Compound & System & Method & Remark & Shortest Ti–Si bond length [angstrom] & max. Ti-Si bond distance [angstrom] & Surface–adsorbate Ti–O bond length [angstrom] \\
\hline
pristine C54 TiSi2(001) & surface Ti atom (bonded to 7 Si, and to O of the adsorbate; 0.1 Å below the adsorbate-free surface's top heavy atom) beside reacted O3 (split into 3 × O (on Si and Ti)), adsorbed at an areal density of 0.64/nm² & r²SCAN+rVV10 & the thin slab distorts; the surface is metastable, as it has a lower form; other products may be lower & 2.52 & 2.75 & 2.17 \\